Calculated properties

We ran r²SCAN+rVV10 on one HF molecule on free-standing pristine hexagonal bilayer SiO2 (at the transition state for passing through) and found that its average in-plane displacement of the opening's nearest atoms away from the guest is -0.04 Å, its displacement of the most displaced sheet atom is 0.13 Å, its sheet distortion energy ΔE_dist is 0.11 eV and its total m_spin is 0.00 μB.
We ran r²SCAN+rVV10 on one CH4 molecule on free-standing monolayer h-BN with a triangular nine-atom hole (six B and three N) whose 9 rim atoms each carry one H (at the transition state for passing through) and found that its average in-plane displacement of the opening's nearest atoms away from the guest is 0.07 Å, its displacement of the most displaced sheet atom is 0.28 Å, its sheet distortion energy ΔE_dist is 0.06 eV and its total m_spin is 0.00 μB.